Computed values

monoclinic Al2NbSbO8 (space group Cm, no. 8) by DFT-r2SCAN -> volume 11.7 Å³ per atom
tetragonal La2FeScO6 (space group P4/mmm, no. 123) by DFT-PBEsol -> net magnetic moment μ 0.24 Bohr magnetons per atom